Simulation summary

Compound	Space group	Case	Method	Result
monoclinic Ag2Sb2SeS5	Cm	at a pressure of 6 GPa	rMS-RPBEl	calculated bandgap 0.00 eV
orthorhombic CoHfSi	Pnma	under biaxial strain of +2.4% in the (001) plane	BLYP	calculated bandgap 0.00 eV
orthorhombic RuHfSi	Pnma	-	r²SCAN	calculated density 10.84 g/cm^3; average nearest-neighbor distance 2.550 angstrom; cell length a 6.396 angstrom; lattice parameter b 4.061 angstrom; unit-cell parameter c 7.259 angstrom; average Hf-site bond length (16 nearest neighbors) 3.046 angstrom
CaLu3Se4	Cmmm	on the lattice of CaLa3Se4	HSE	calculated bandgap 0.00 eV
tetragonal BiGaRh2Nb2	I-42d	-	GGA-PBEsol	elastic modulus C13 128.2 GPa; elastic modulus C33 236.8 GPa; elastic modulus C44 66.88 GPa; Poisson's ratio (Voigt–Reuss–Hill average) 0.333; longitudinal sound speed in the polycrystalline material 5.014 km s⁻¹; shear sound speed (polycrystalline) 2.507 km s⁻¹
monoclinic Hg2Cs2Se3	C2/m	-	evGW0@PBEsol	calculated Eg^dir 1.141 eV
Pt4GeSi	P4/mmm	-	r²SCAN	cell length a 3.959 angstrom; unit-cell parameter c 6.146 angstrom; calculated density 15.18 g/cm^3; average nearest-neighbor distance 2.480 angstrom
trigonal Pt2TaS2Se4	P3m1	ε_[11-20] = -1%, uniaxial	rev-vdW-DF2	near-Fermi-level density of states (DOS, window half-width ≈ 0.2 eV) 0.287 states/eV per atom; strain energy 0.707 meV/atom; σ (uniaxial, tension positive) -1.088 GPa